Computed values

TiNb2Ga [P42/mmc] was studied in r²SCAN, where its volume per atom equals 17 Å³/atom. Within r²SCAN, Mg2ScTaN4 [I-4m2] is found to have a volume per atom of 11 Å³/atom. Within r²SCAN, MgCuGe [P4/nmm] is found to have a volume per atom of 16 Å³/atom. LiCo3O5 [Cm] was studied in r2SCAN+U, where its volume per atom equals 9 Å³/atom.